WCoSi in Imma
functional: DFT-r2SCAN
density: 12.53 g/cm³
cohesive energy: 6.13 eV/atom
states at Fermi level: 0.462 per eV per atom

Mn2NBr in R-3m
functional: DFT-r2SCAN
theoretical least direct gap: 2.24 eV

La2V2O3Te2 in I4/mmm
functional: DFT-r2SCAN
theoretical least direct gap: 0.66 eV

SrNiSi in P6_3/mmc
functional: DFT-r2SCAN
bulk modulus: 71 GPa

güggenite (Cu2MgO3)
functional: DFT-r2SCAN
density: 5.54 g/cm³
energy above competing phases: 26 meV/atom
cohesive energy: 4.47 eV/atom

RhTe in R-3m
functional: r2SCAN+rVV10
formation energy: -0.16 eV/atom

Na3LaSb2 in I-42d
functional: r2SCAN+rVV10
density: 3.66 g/cm³
cohesive energy: 2.99 eV/atom

KCaBiI6 in R3
functional: vdW-DF-cx
net magnetic moment: 0.00 μB/atom

Y3FeO6 in R3
functional: DFT-r2SCAN
density: 5.23 g/cm³
energy above competing phases: 115 meV/atom
cohesive energy: 6.63 eV/atom

CdZn3Te4 in P-4m2
functional: DFT-r2SCAN
net magnetic moment: 0.00 μB/atom

NaLiGa2Te4 in I222
functional: HSEsol
formation energy: -0.66 eV/atom

Ba2VSi2O7I in P4bm
functional: r2SCAN+U
density: 4.92 g/cm³
energy above competing phases: 65 meV/atom

BaV2Sb2 in I4/mmm, no spin
functional: r2SCAN+rVV10
volume: 24.7 Å³/atom

CoF3 in I4_1/amd
functional: r2SCAN+U
density: 2.95 g/cm³
energy above competing phases: 35 meV/atom
experimental value: CoF3 (hexagonal, R-3c): density = 3.88 g/cm³

Ni6Be3Si2 in R-3m, compare: mixture
functional: DFT-PBE
volume in PBE: 9.95 Å³ per atom
formation energy in PBE: -0.480 eV per atom

RbLi(O2)2 in I-42d
functional: DFT-r2SCAN
formation energy: -0.91 eV/atom